First-principles data

Q: What does LDA give for a 2D form of Janus PtSSe (1-layer)?
A: The calculated min. direct gap is 1.572 eV.

Q: What does SCAN give for FeB-type HfSi (Pnma)?
A: The near-Fermi-level density of states (DOS, window half-width ≈ 0.4 eV) is 0.255 states/eV per atom.

Task: estimate the LDA result for the (11-20) Sn2GePb surface (P3m1) (9.2 Å thick film) (remark: doubtful: it includes the strain energy of another functional's geometry).
Answer: surface energy γ 0.51 J m⁻²

Task: estimate the r2SCAN+D3(BJ)-ATM result for a neutral missing Ca atom (V_Ca) in cubic CaF2 (24-atom host supercell, Ca-rich regime).
Answer: formation energy 15.39 eV